When tetragonal ZrTlAl₂ [P4/mmm] is calculated with DFT-PBEsol (remark: doubtful), the Fermi velocity averaged over the Fermi surface is 5.827 10⁵ m/s. We ran HISS on Zr2SnB [R-3m] (remark: doubtful) and found that its Fermi velocity averaged over the Fermi surface is 7.335 10⁵ m/s. When cubic CoNiAl₂ [Fm3̄m] is calculated with DFT-PBEsol (remark: doubtful), the Fermi velocity averaged over the Fermi surface is 3.779 10⁵ m/s. We ran TM on hexagonal PtBi [P6₃/mmc] (at the lattice parameters of PtSb) (remark: doubtful) and found that its Fermi velocity averaged over the Fermi surface is 8.690 10⁵ m/s. We ran hybrid DFT (HSE06) on rhombohedral BaLa₂Ir [R3̄m] (remark: doubtful) and found that its Fermi velocity averaged over the Fermi surface is 3.535 10⁵ m/s. We ran AM05 on tetragonal Ni₃Ga [I4/mmm] (uniaxial [110] strain of +1.5%) and found that its Fermi velocity averaged over the Fermi surface is 1.866 10⁵ m/s. When VRh3 [Pm-3m] (+1.6% biaxial strain in the (001) plane, other dimensions held) is calculated with hybrid DFT (HSE06), the Fermi velocity averaged over the Fermi surface is 7.212 10⁵ m/s. When CaIn2Sb [P4/mmm] (at 3 GPa) is calculated with DFT (r2SCAN) (remark: doubtful), the Fermi velocity averaged over the Fermi surface is 8.283 10⁵ m/s. When tetragonal TiMoRu₂ [P4/mmm] (biaxial ε_∥ = +0.8%, (100) plane) is calculated with AM05, the Fermi velocity averaged over the Fermi surface is 4.207 10⁵ m/s. We ran WC on Hf2Sn [I4/mmm] (+3% biaxial strain in the (001) plane, other dimensions held) and found that its Fermi velocity averaged over the Fermi surface is 3.352 10⁵ m/s. We ran hybrid DFT (HSE06) on cubic Cu₃Li [Pm3̄m] (remark: doubtful) and found that its Fermi velocity averaged over the Fermi surface is 10.46 10⁵ m/s. We ran r2SCAN+rVV10 on trigonal TaNbN₂ [P3̄m1] (biaxial ε_∥ = +1.5%, (112̄0) plane) (remark: doubtful) and found that its Fermi velocity averaged over the Fermi surface is 4.638 10⁵ m/s. When tetragonal LaBi [P4/mmm] is calculated with hybrid DFT (HSE06) (remark: doubtful), the Fermi velocity averaged over the Fermi surface is 2.430 10⁵ m/s. When VPd3 [Pm-3m] is calculated with DFT-PBEsol (remark: doubtful), the Fermi velocity averaged over the Fermi surface is 2.122 10⁵ m/s. We ran WC on tetragonal CsO₂ (biaxial ε_∥ = -1.2%, (001) plane) and found that its Fermi velocity averaged over the Fermi surface is 0.971 10⁵ m/s. When TiNi2Pt [P4/mmm] is calculated with N12, the Fermi velocity averaged over the Fermi surface is 2.021 10⁵ m/s. When CsCl-type YP is calculated with MS2 (remark: doubtful), the Fermi velocity averaged over the Fermi surface is 4.059 10⁵ m/s. We ran DFT (r2SCAN) on FeCoPtNi [Pmmm] (+0.5% biaxial strain in the (001) plane) (remark: doubtful) and found that its Fermi velocity averaged over the Fermi surface is 4.698 10⁵ m/s. We ran DFT-PBEsol on L12 TiCo3 [Pm-3m] (-1.5% biaxial strain in the (110) plane) and found that its Fermi velocity averaged over the Fermi surface is 2.440 10⁵ m/s, its spin polarization ratio near the Fermi energy is -20.53 %, its highest spin moment of any atom is 0.225 μB and its half-trace of the in-plane stress tensor (compression negative) is -4.402 GPa. When hexagonal ZrPo [P6₃/mmc] (uniaxial [11̄00] strain of +1%) is calculated with hybrid DFT (HSE06) (remark: doubtful), the Fermi velocity averaged over the Fermi surface is 4.148 10⁵ m/s. When hcp Cd (pressure: 3 GPa) is calculated with optB88-vdW (remark: doubtful), the Fermi velocity averaged over the Fermi surface is 11.80 10⁵ m/s. When MgAg2Sn [P4/mmm] is calculated with DFT (LDA) (remark: doubtful), the Fermi velocity averaged over the Fermi surface is 10.22 10⁵ m/s. When cubic Ti₃Sn [Pm3̄m] is calculated with DFT (LDA) (remark: doubtful), the Fermi velocity averaged over the Fermi surface is 1.960 10⁵ m/s. We ran r2SCAN+D4 on rhombohedral In₂BiS [R3̄m] (remark: doubtful) and found that its Fermi velocity averaged over the Fermi surface is 8.390 10⁵ m/s. We ran hybrid DFT (HSE06) on orthorhombic Ba₂ZnMg [Imm2] (at the lattice parameters of Ba₂ZnAl) and found that its Fermi velocity averaged over the Fermi surface is 3.787 10⁵ m/s. We ran rVV10 on YSb [Pm-3m] (on the lattice of LaSb) (remark: doubtful) and found that its Fermi velocity averaged over the Fermi surface is 3.335 10⁵ m/s. We ran WC on tetragonal MgInSnSb [P4mm] (at the lattice parameters of MgInSnBi) and found that its Fermi velocity averaged over the Fermi surface is 9.025 10⁵ m/s. We ran DFT-PBEsol on ZrZnPbAl [Pmmm] (-1.6% biaxial strain in the (001) plane) (remark: doubtful) and found that its Fermi velocity averaged over the Fermi surface is 5.766 10⁵ m/s. When Eu2PBr [R-3m] (+1% uniaxial strain along [11-20]) is calculated with DFT-PBEsol, the Fermi velocity averaged over the Fermi surface is 0.474 10⁵ m/s, the spin polarization ratio near the Fermi energy is 95.37 %, the highest spin moment of any atom is 6.563 μB, the E_strain is 0.439 meV atom⁻¹ and the uniaxial stress σ (positive in tension) is 0.612 GPa. We ran WC on HfAuCuIn [F-43m] (remark: doubtful) and found that its Fermi velocity averaged over the Fermi surface is 6.988 10⁵ m/s. We ran WC on rhombohedral AuVTe₂ [R3̄m] (pressure: 15 GPa) (remark: doubtful) and found that its Fermi velocity averaged over the Fermi surface is 2.907 10⁵ m/s. We ran AM05 on cubic YbPt [Pm3̄m] ((111) biaxial strain, ε_∥ = +2.4%, ε_⊥ = 0) and found that its Fermi velocity averaged over the Fermi surface is 0.352 10⁵ m/s.